Computed values

(0001) Co2AlSi2 surface (P-3m1, trigonal), 13.9 Å thin film
functional: MACE-MPA-0 (machine-learned potential)
surface energy γ: 1.65 J/m^2

(110) Sr2HfSiO6 surface (Fm-3m, cubic), 10.9 Å thin film
functional: r2SCAN
surface energy γ: 2.59 J/m^2

(11-20) Cu2InAlO4 surface (P-3m1, trigonal), 4.6 Å thin film
functional: PBE+D3
remark: doubtful: it includes the strain energy of another functional's geometry
surface energy γ: 1.16 J/m^2

(110) α-YbH2 surface, 7.4 Å thin film
functional: r2SCAN
remark: doubtful: it includes the strain energy of another functional's geometry
surface energy γ: 1.01 J/m^2

(010) ordered In0.75Ga0.25P surface (Cm, monoclinic), 10.2 Å thin film
functional: r2SCAN
surface energy γ: 0.64 J/m^2

(0001) ilmenite-type ZnSnO3 surface (R-3, rhombohedral), 4.7 Å thin film
functional: SevenNet-l3i5 (machine-learned potential)
surface energy γ: 0.32 J/m^2

cuprite (Cu2O), (111) surface plane, 7.5 Å thin film
functional: PBE
surface energy γ: 0.76 J/m^2

alpha-Zr (P63/mmc), (11-20) surface, 8.1 Å film
functional: PET-OMAD-S (machine-learned potential)
surface energy γ: 1.78 J/m^2
lab value: Zr (α (hcp), P63/mmc): mean surface energy 1.9 J/m²